Calculated properties

formula  space group  theory  transverse wave speed cT in a polycrystalline solid [km/s]  ΘD (elastic) [K]
orthorhombic CsRbLi2Zn2O4  C222  PBEsol  2.292  313.4
tetragonal Ba2SrNa  P4mm  PBEsol  1.230  109.2
tetragonal Co2Ni4AlGe5  I4/mmm  PBEsol  1.772  261.0
orthorhombic Nb6Cd3Ag  Amm2  PBEsol  2.349  297.9
hexagonal Ba3Sr3B2P2O6  P-6m2  PBEsol  2.740  332.6
tetragonal BaMn2As2O  P4/mmm  PBEsol  2.163  276.1
Sr4SeS5  Cm  PBEsol  2.193  249.7
tetragonal YMn2Ga2C  P4/mmm  PBEsol  3.942  544.4
tetragonal V2FePd5  I4/mmm  PBEsol  2.855  396.7
Zn4SSeTe2  Amm2  PBEsol  2.234  257.0
monoclinic MgSiP2O8  C2/m  PBEsol  4.880  742.0
tetragonal ordered Fe3Sn0.5Si0.5  P4/mmm  PBEsol  2.994  439.7
monoclinic Pt2Ge2TeS  P21  PET-MAD-S 1.6 (machine-learned potential)  2.618  324.3
monoclinic RbKPdBrCl3  Pm  PBEsol  1.539  161.8
triclinic InGa3S2Te4  P1  PET-OMat-S (machine-learned potential)  1.757  182.9
MgZnSn2Se3Te  Cm  r²SCAN  1.685  184.0
Cs2K2Mg4Sb3As  I4mm  PET-OMat-S+D3(BJ) (machine-learned potential)  1.804  187.8
rhombohedral SrAu2Ga  R-3m  r²SCAN  1.578  183.3
Cs2RuClBr5  I4mm  PBEsol  1.156  120.8
triclinic Ti4CoIrAl4  P-1  SevenNet-l3i5 (machine-learned potential)  2.535  346.0
tetragonal FeBi2  I4/mcm  r²SCAN  1.433  167.3
orthorhombic Ta2TiMo9  Immm  EAM (force field)  3.112  410.4
Mn2PtNi9  P-3m1  PET-OMat-S (machine-learned potential)  2.953  433.9
orthorhombic MgCdSeTe  I212121  PBEsol  1.702  183.0